First-principles data

ordered Hg<sub>0.5</sub>Zn<sub>0.5</sub>Se in #12 by rev-vdW-DF2 => density of states within about 0.2 eV of the Fermi level 0.463 states/eV per atom, energy relative to the P-3m1 structure 29.51 meV/atom